## cubic Y2O3 [Ia-3], Sb on Y's site, on the Y site with 6 O neighbours at a mean 2.28 Å, net spin 1 μB at charge +1 and 0 μB at charge 0
HSE06 results
remark: one charge is never the lowest (negative U); such values missed their lab check
structural relaxation energy of the q = +1 state from the atomic positions of the q = 0 state: 1.36 eV
dimensionless Huang–Rhys coupling constant S for the defect relaxing in charge state +1 from its charge 0 geometry: 35
1D effective phonon energy ħΩ, charge +1, +1/0 CCD: 34 meV
structural relaxation energy of the q = 0 state from the atomic positions of the q = +1 state: 1.43 eV
dimensionless Huang–Rhys coupling constant S for the defect relaxing in charge state 0 from its charge +1 geometry: 38
1D effective phonon energy ħΩ, charge 0, +1/0 CCD: 33 meV

## Si-I, interstitial lithium next to a gallium substitutional (Liᵢ–Ga_Si), charge 0, C3v symmetry, atom: the defect's Li, with 1 Ga and 9 Si as neighbours
PBEsol at r²SCAN's lattice results
highest single-atom vibrational wavenumber in a 64-site cell with one k-point and all other atoms frozen: 412 cm^-1

## wurtzite GaN [#186], nitrogen vacancy next to manganese replacing gallium (V_N–Mn_Ga), charge +1, spin 2, about Cs symmetry, nucleus: N with 1 Mn at 1.93 Å and 3 Ga at 1.98 Å, 1.93 Å from the atom with the most spin
PBEsol on HSE06 geometries results
¹⁴N Fermi contact hyperfine constant: -1.74 MHz
nitrogen-14 anisotropic hyperfine parameter (A∥ − a)/2: -1.12 MHz
¹⁴N quadrupole coupling constant e²qQ/h: 0.82 MHz
N↑ − N↓ in the atom's Voronoi cell: 0.003 electrons

## surface-hydroxylated m-HfO₂(1̄11) (2.3 OH_t and 2.3 OH_br per nm²), C atom (bonded to O and 3 C; one of 4 alike) of intact adsorbed Hf(OtBu)4, coverage 0.57 per nm²
PBEsol ΔSCF on r²SCAN+rVV10 geometries results
remark: not checked against measurements
core-level C 1s binding-energy shift (relative to C bonded to O and 3 C in gaseous Hf(OtBu)4): -0.38 eV

## initially bare Ag(100), after adsorbing 6.0 O per nm², 1.33 nm² cell
r²SCAN+rVV10 results
remark: from a provisional projection
initial mean ICOHP of intact Ag–Ag backbonds, surface Ag later bonded to 2 added O: -0.65 eV
⟨ICOHP⟩ of intact Ag–Ag backbonds, after modification, surface Ag with 2 added O: -0.44 eV

## the gas-phase dissociative ionization e⁻ + Mn(SiH3)(CO)5 → Mn(SiH3)(CO)4 + CO⁺ + 2 e⁻
r²SCAN-D4//ωB97X-D3(BJ) results
remark: not checked against measurements
thermochemical threshold at 0 K: 15.93 eV

## gaseous CoCp(CO)(thf), name: carbonyl(cyclopentadienyl)(tetrahydrofuran)cobalt
ωB97M-V//ωB97X-D3(BJ) results
remark: spin-contaminated
Co 3d character of the excess-electron orbital in the fragmented anion: 70 %
Co 4s character of the excess-electron orbital in the fragmented anion: 21 %
excess-electron orbital RMS radius, dissociated anion: 1.3 Å

## gaseous Zn(allyl)2⁻, doublet, anion of: bis(allyl)zinc
ωB97X-D3(BJ) results
Zn Hirshfeld charge: 0.03 e
Hirshfeld charge on each allyl ligand: -0.51 e
Hirshfeld ρs(Zn): 0.70
Hirshfeld spin population on each allyl ligand: 0.15